Q: What does ωB97X-D3(BJ) give for gaseous Zn(NEt2)2 (name: bis(diethylamido)zinc)?
A: The Zn-N distance (center to ligand) is 1.814 Å and the N-Zn-N angle is 180 degrees.

Task: estimate the DFT-r2SCAN result for an In atom (bonded to 6 O; 3.66 Å from the defect) at interstitial H (charge -1; as H on metal; nearest metals Ga at 1.6 Å, Zn at 2.0 Å, Ga at 2.6 Å, Zn at 3.1 Å and In at 3.2 Å) in amorphous InGaZnO4 with a low mass density of 5.53 g cm⁻³ (remark: not checked against measurements; a learned potential made the glass; usually not the lowest form at this charge; without the cell's charged background, about 0.2 eV higher per unit of positive charge; with the core hole its sign may differ).
Answer: initial-state In 1s binding-energy shift (relative to its element's mean in the defect-free film) -0.01 eV and initial-state In 1s binding-energy shift (relative to the same atom without the defect) 0.01 eV

Q: What does DFT-HSE06 give for an O vacancy near the interface of a HfO2 and SiO2 bilayer on Si(110), HfO2 outermost (interface 2: first SiO2/HfO2 interface, depth in amorphous HfO2: 1.5 Å, nearest neighbors of site: 3 Hf) (remark: one site in one model; this method missed its lab check)?
A: The transition level above valence band of Si (+1/0) is 0.80 eV, the transition level below conduction band of Si (+1/0) is 0.33 eV, the transition level above valence band of amorphous SiO2 (+1/0) is 4.51 eV, the transition level below conduction band of amorphous SiO2 (+1/0) is 2.96 eV, the transition level above valence band of amorphous HfO2 (+1/0) is 3.61 eV and the transition level below conduction band of amorphous HfO2 (+1/0) is 1.95 eV.

Q: What does RPBE//r2SCAN+rVV10 give for the reaction Al(SCH3)2* + F* + CH3SH(g) → Al(SCH3)3* + HF(g) at the added Al atom (originally bonded to 5 F) on α-AlF3(01-12) with one added AlF3 unit (1.92 nm² cell) (remark: not checked against measurements)?
A: The reaction energy of the ligand's uptake is 0.95 eV.

Task: estimate the HSE06 on r2SCAN+rVV10 geometries result for BaZrO3 (structure type: defect pyrochlore) (stress-free, space group Fd-3m) (remark: not checked against measurements; the defect-pyrochlore cell's phonons weren't tested).
Answer: calculated band gap 1.3 eV

Q: What does HSE06 on r2SCAN geometries give for an In atom (bonded to 6 O; 3.65 Å from the defect) at an O vacancy holding two H (charge 0; as two H on metals; the missing O was bonded to 3 In; nearest metals In at 2.0 Å, In at 2.1 Å, In at 2.3 Å, In at 2.8 Å and In at 3.3 Å) in amorphous In-Zn oxide (In:Zn = 5:1) (remark: such values missed their lab check, which had only other elements; a learned potential made the glass; the sign means little, as η is near 1)?
A: The quadrupole coupling C_Q of ¹¹⁵In is -205 MHz.

Task: estimate the ωB97M-V/SMD//B3LYP-D4 result for aqueous Si–N bond cleavage in Si(NH2)2F-NHSiH3 (Si3N4 cluster model) by H2O with the assistance of H2SO4 (3 more waters included explicitly, 1 mol dm⁻³ etchant with its components already associated, proceeds associatively) (remark: this method missed its lab check).
Answer: Gibbs energy of the reactant complex relative to the separated reactants (25 °C) 3.8 kJ/mol, Gibbs energy of the first intermediate relative to the separated reactants (adduct, 25 °C) -35.1 kJ/mol, Gibbs energy of the second transition state relative to the separated reactants (2 H transfers, 25 °C) -22.4 kJ/mol, Gibbs energy of the second intermediate relative to the separated reactants (adduct, 25 °C) -63.7 kJ/mol, Gibbs energy of the third transition state relative to the separated reactants (Si-O forms, 25 °C) -56.6 kJ/mol and Gibbs energy of the third intermediate relative to the separated reactants (adduct, 25 °C) -70.6 kJ/mol

Task: estimate the DFT-r2SCAN result for an O vacancy near the interface of Al2O3 on cation-terminated In0.5Ga0.5As(001) (0.1 Å into the In0.5Ga0.5As from interface 1, the upper cation-terminated (001) face of In0.5Ga0.5As against Al2O3, total charge 0, reaction: the O vacancy + H2 → 2 H on its cations) (remark: one path at one site in one model; an end point may not be fully relaxed; the path dips below its end; not checked against measurements).
Answer: energy of the final state relative to the neutral site alone and H2 in the gas 1.17 eV